compound  space group  system  method  result  lab value
orthorhombic Sc2Pt4SiGe  #38  -  MS1  ΔEf -1.1 eV per atom  -
Ba4Zn4N  I4/mmm  -  HSE03  mean density of states in a window of roughly ±0.4 eV centred on EF 0.660 states/eV per atom  -
monoclinic InGa4As5  #8  -  HSE12s  computed bandgap energy 1.2 eV  Ga0.8In0.2As (alloy, F-43m): band gap 1.13 eV (film, 300 K, direct, epitaxial single crystal on (100) GaAs, n = 1e17 to 1e18 cm-3, electroreflectance)
tetragonal VCoPt14  #123  neutral Co(Pt) defect (site 3 of 5), 32-atom cell  DFT-PBEsol  mean density of states in a window of roughly ±0.4 eV centred on EF 1.262 states/eV per atom; spin polarisation near the Fermi level -14.89 %; highest spin magnetic moment among all atomic sites 2.032 Bohr magnetons  -